Simulation summary

LiNaS (P4/nmm, No. 129)
functional: r2SCAN
root-mean-square displacement of Na along one axis at 298 K: 0.136 Å
root-mean-square displacement of Li along one axis at 298 K: 0.118 Å
root-mean-square displacement of S along one axis at 298 K: 0.098 Å

BaTe3 (P-421m)
functional: r²SCAN+rVV10
root-mean-square displacement of Ba along one axis at 298 K: 0.134 Å
root-mean-square displacement of Te along one axis at 298 K: 0.120 Å

matlockite-type neodymium oxychloride
functional: r2SCAN
root-mean-square displacement of Nd along one axis at 298 K: 0.072 Å
root-mean-square displacement of O along one axis at 298 K: 0.080 Å
root-mean-square displacement of Cl along one axis at 298 K: 0.107 Å

O7Pd2Y2 (Fd-3m, No. 227)
functional: r2SCAN
root-mean-square displacement of Y along one axis at 298 K: 0.067 Å
root-mean-square displacement of Pd along one axis at 298 K: 0.048 Å
root-mean-square displacement of O along one axis at 298 K: 0.069 Å

Ba2OTe (Cmcm, No. 63)
functional: r²SCAN+rVV10
root-mean-square displacement of Ba along one axis at 298 K: 0.121 Å
root-mean-square displacement of O along one axis at 298 K: 0.115 Å
root-mean-square displacement of Te along one axis at 298 K: 0.120 Å

Cl2Cu2O6SrTe2 (P2_1, No. 4)
functional: r2SCAN
root-mean-square displacement of Sr along one axis at 298 K: 0.105 Å
root-mean-square displacement of Cu along one axis at 298 K: 0.101 Å
root-mean-square displacement of Te along one axis at 298 K: 0.088 Å
root-mean-square displacement of Cl along one axis at 298 K: 0.131 Å
root-mean-square displacement of O along one axis at 298 K: 0.109 Å

Cl15CoZr6 (Im-3m, No. 229)
functional: r2SCAN
root-mean-square displacement of Co along one axis at 298 K: 0.080 Å
root-mean-square displacement of Zr along one axis at 298 K: 0.097 Å
root-mean-square displacement of Cl along one axis at 298 K: 0.130 Å

silver gallium oxide (I-42d, No. 122)
functional: r2SCAN
root-mean-square displacement of Ag along one axis at 298 K: 0.165 Å
root-mean-square displacement of Ga along one axis at 298 K: 0.099 Å
root-mean-square displacement of O along one axis at 298 K: 0.117 Å